DFT results

Formula & Case & Theory & Remark & Inclination of the molecular tails to the surface normal [°] \\
\hline
clean alpha-Al2O3 (1-102) & ordered monolayer of the alcohol C18H38O (R-OH → RO* + H*, R = octadecyl, H* on a surface anion), 4.11 molecules per nm², 1 per cell & rev-vdW-DF2 & this kind of calculation missed its lab check; such tilts were far too large & 46 \\
bare Al(111) & ordered monolayer of the phosphonic acid C4H11O3P (R-PO(OH)2 → RPO3* + H2, R = butyl), 4.84 molecules per nm², 1 per cell & rev-vdW-DF2 & this kind of calculation missed its lab check; such tilts were far too large; the molecules pull a cation off the surface, and may etch it & 40 \\
bare Ni(111) & ordered monolayer of the phosphonic acid C12H27O3P (R-PO(OH)2 → RPO3H* + ½ H2, R = dodecyl), 3.21 molecules per nm², 1 per cell & rev-vdW-DF2 & this kind of calculation missed its lab check; such tilts were far too large & 56 \\
bare Pt(111) & ordered monolayer of the thiol C6H5F9S (R-SH → RS* + ½ H2, R = 1H,1H,2H,2H-perfluorohexyl), 2.5 molecules per nm², 1 per cell & rev-vdW-DF2 & this kind of calculation missed its lab check; such tilts were far too large & 63 \\
unfunctionalized GaN(10-10) & ordered monolayer of the phosphonic acid C6H2F5O3P (R-PO(OH)2 → RPO3H* + H*, R = pentafluorophenyl, H* on a surface anion), 3.04 molecules per nm², 1 per cell & rev-vdW-DF2 & this kind of calculation missed its lab check; such tilts were far too large; protons moved, so the layer isn't quite the equation's product & 35 \\